{"compound": "gaseous VPhCl3", "system": "name: trichloro(phenyl)vanadium", "method": "binary-encounter-Bethe (BEB) theory on G0W0 levels//ωB97X-D3(BJ)", "remark": "not checked against measurements", "total ionization cross section at an incident electron energy of 10 eV [Å²]": 0.115, "total ionization cross section at an incident electron energy of 12 eV [Å²]": 0.960, "total ionization cross section at an incident electron energy of 15 eV [Å²]": 4.32, "total ionization cross section at an incident electron energy of 20 eV [Å²]": 10.6, "total ionization cross section at an incident electron energy of 30 eV [Å²]": 19.2, "total ionization cross section at an incident electron energy of 50 eV [Å²]": 26.1}
{"compound": "gaseous MoClBr", "system": "name: bromochloromolybdenum", "method": "binary-encounter-Bethe (BEB) theory on G0W0 levels//ωB97X-D3(BJ)", "remark": "not checked against measurements", "total ionization cross section at an incident electron energy of 10 eV [Å²]": 0.188, "total ionization cross section at an incident electron energy of 12 eV [Å²]": 0.984, "total ionization cross section at an incident electron energy of 15 eV [Å²]": 3.42, "total ionization cross section at an incident electron energy of 20 eV [Å²]": 6.83, "total ionization cross section at an incident electron energy of 30 eV [Å²]": 10.8, "total ionization cross section at an incident electron energy of 50 eV [Å²]": 13.4}
{"compound": "gaseous ZnH(hmds)", "system": "name: (bis(trimethylsilyl)amido)hydridozinc", "method": "binary-encounter-Bethe (BEB) theory on G0W0 levels//ωB97X-D3(BJ)", "remark": "not checked against measurements", "total ionization cross section at an incident electron energy of 10 eV [Å²]": 0.163, "total ionization cross section at an incident electron energy of 12 eV [Å²]": 1.14, "total ionization cross section at an incident electron energy of 15 eV [Å²]": 4.41, "total ionization cross section at an incident electron energy of 20 eV [Å²]": 11.8, "total ionization cross section at an incident electron energy of 30 eV [Å²]": 21.9, "total ionization cross section at an incident electron energy of 50 eV [Å²]": 29.7}
{"compound": "gaseous Cu(OiPr)", "system": "name: isopropoxocopper", "method": "binary-encounter-Bethe (BEB) theory on G0W0 levels//ωB97X-D3(BJ)", "remark": "not checked against measurements", "total ionization cross section at an incident electron energy of 10 eV [Å²]": 0.241, "total ionization cross section at an incident electron energy of 12 eV [Å²]": 0.779, "total ionization cross section at an incident electron energy of 15 eV [Å²]": 2.21, "total ionization cross section at an incident electron energy of 20 eV [Å²]": 5.16, "total ionization cross section at an incident electron energy of 30 eV [Å²]": 9.47, "total ionization cross section at an incident electron energy of 50 eV [Å²]": 13.4}